First-principles data

HF(aq) cleavage of Si-O in Si(C6H5)(OH)2-OSiH3, a model cluster for a low-k film or a monolayer of silane, extra explicit waters: 3, etchant: 1 M, mechanism: associative by ωB97M-V/C-PCM//B3LYP-D4 (remark: this method missed its lab check) → Gibbs energy barrier at 25 °C (largest rise from the reactants or any minimum reached first) 62.2 kJ/mol, log10 of the Eyring rate per bond in s⁻¹ (25 °C, 1 mol/L of etchant) 1.9
the aqueous cleavage of the Si-Si bond of SiH-Si at a corner of a ten-atom cage cut from silicon and capped with H, as on a (111) face (a cluster model of silicon) by OH⁻ with N(CH3)4⁺, 3 further explicit waters, etchant at 1 mol/L, its parts already together, associative path by PBE0-D3(BJ)/SMD//B3LYP-D4 (remark: this method missed its lab check) → Gibbs energy barrier at 25 °C (largest rise from the reactants or any minimum reached first) 52.3 kJ/mol, log10 of the Eyring rate per bond in s⁻¹ (25 °C, 1 mol/L of preassociated etchant) 3.6
the aqueous cleavage of the Si-O bond of Si(OH)F2-OSiH3 (a cluster model of SiO2) by OH⁻, 6 further explicit waters, etchant at 1 mol/L, associative path by PBE0-D3(BJ)/SMD//B3LYP-D4 (remark: this method missed its lab check) → Gibbs energy barrier at 25 °C (largest rise from the reactants or any minimum reached first) 54.5 kJ/mol, log10 of the Eyring rate per bond in s⁻¹ (25 °C, 1 mol/L of etchant) 3.2
Si–Sn oxidation by HO2⁻(aq) in SiGeSn modeled as the SiH3-SnH3 cluster, stepwise oxidative pathway, 1 M etchant, 3 added explicit waters by ωB97M-V/C-PCM//B3LYP-D4 (remark: this method missed its lab check) → Gibbs energy barrier at 25 °C (largest rise from the reactants or any minimum reached first) 38.6 kJ/mol, log10 of the Eyring rate per bond in s⁻¹ (25 °C, 1 mol/L of etchant) 6.0
aqueous oxidation of the Si-Sb bond of SiH2(OH)-SbH2 (a cluster model of antimony-doped silicon) by peracetic acid, with 3 more explicit water molecules and 1 mol dm⁻³ etchant, oxidation in more than one step, not the most favourable route found by PBE0-D3(BJ)/SMD//B3LYP-D4 (remark: this method missed its lab check) → Gibbs energy barrier at 25 °C (largest rise from the reactants or any minimum reached first) 87.0 kJ/mol
OH⁻-induced rupture of the Si–F bond of Si(OH)3-F in aqueous media, extra explicit waters: 4, etchant: 1 M, mechanism: associative by DLPNO-CCSD(T)/CBS//B3LYP-D4 plus ωB97M-V/SMD solvation (remark: this method missed its lab check) → Gibbs energy barrier at 25 °C (largest rise from the reactants or any minimum reached first) 48.4 kJ/mol, log10 of the Eyring rate per bond in s⁻¹ (25 °C, 1 mol/L of etchant) 4.3
water-induced Si–Si bond scission in the SiH2(SiH3)-SiH3 cluster model of silicon in aqueous solution, neat H₂O, direct path not via an adduct, 4 added explicit H₂O by r²SCAN-D4/SMD//B3LYP-D4 (remark: this method missed its lab check) → Gibbs energy barrier at 25 °C (largest rise from the reactants or any minimum reached first) 119.2 kJ/mol, log10 of the Eyring rate per bond in s⁻¹ (25 °C, in pure water) -8.1
GeH(SiH3)(OH)-SiH3 + OH⁻ + N(CH3)4⁺ reaction (aqueous, Ge-Si cleavage, SiGe cluster model), direct mechanism with no adduct intermediate, 3 additional explicit waters, preformed etchant complex at 1 mol/L by LC-ωPBE-D3(BJ)/SMD//B3LYP-D4 (remark: this method missed its lab check; ωB97M-V's barriers for Ge and SiGe are far above those from measured etch rates) → Gibbs energy barrier at 25 °C (largest rise from the reactants or any minimum reached first) 95.7 kJ/mol, log10 of the Eyring rate per bond in s⁻¹ (25 °C, 1 mol/L of preassociated etchant) -4.0